Computed values

We ran PBEsol on the V_Pd^{0} defect in BiAuPdPt (F-43m, no. 216) (calculated in a cell of 32 atoms) (remark: doubtful) and found that its density of electronic states g(E) within roughly 0.4 eV on either side of the Fermi level is 0.406 states/eV per atom.

When the B_C defect in a sheet of LiCN4H2O (1/4 substitution) is calculated with r²SCAN+D4, the valence band maximum below the vacuum level is 5.15 eV.

We ran r²SCAN-L on the Mg_Co defect in Heusler Co2FeGe (Fm-3m, no. 225) (12.5% Mg doping) and found that its density of electronic states g(E) within roughly 0.4 eV on either side of the Fermi level is 0.728 states/eV per atom, its near-E_F spin polarization is -51.86 %, its net spin magnetization integrated over the cell is 21.14 Bohr magnetons and its maximum atom-resolved spin moment is 2.832 Bohr magnetons.

When Hf5Si3 (P63/mcm) is calculated with MS1, the density of electronic states g(E) within roughly 0.4 eV on either side of the Fermi level is 0.458 states/eV per atom.

When a 2D sheet of SnSSe (C2/c, no. 15) (layer count 1) is calculated with LDA (remark: doubtful), the electron band mass is 0.34 m_0.

When a 2D sheet of Sb2Te3 (P-3m1, no. 164) (3 layers thick) is calculated with HISS, the valence band maximum below the vacuum level is 5.03 eV.

When BiPd2Ca2 (P4/mbm, no. 127) is calculated with PET-MAD-S 1.6 (machine-learned potential) (remark: doubtful: it relaxed to a cell whose proportions differ from the given one's by over 8%), the bulk modulus B_0 is 59 GPa.

We ran r²SCAN+SOC on the (010) surface of Au4InSn2 (Pbam) (5.2 Å film) and found that its work function φ is 4.29 eV.

We ran HSE06 on Cu substituting for Zn in UNi4Zn (F-43m) (1 in 4) and found that its density of electronic states g(E) within roughly 0.4 eV on either side of the Fermi level is 0.670 states/eV per atom.

When the Zr_Ta defect in CrB-type TaB (1/14 substitution) is calculated with SevenNet-l3i5 (machine-learned potential), the substitutional energy is 0.25 eV.

We ran r2SCAN on the V_Si^{0} defect (site 2 of 7) in Ge3Si13 (P1, no. 1) (calculated in a cell of 32 atoms) and found that its average outward breathing displacement of the defect's nearest neighbours is -0.279 Å and its max. displacement of host atoms is 0.400 Å.

We ran r²SCAN+rVV10 on the Al8Si (1 0 1) surface (I4/mmm, no. 139) (t_film = 3.6 Å) (remark: doubtful) and found that its density of electronic states g(E) within roughly 0.2 eV on either side of the Fermi level is 0.647 states/eV per atom.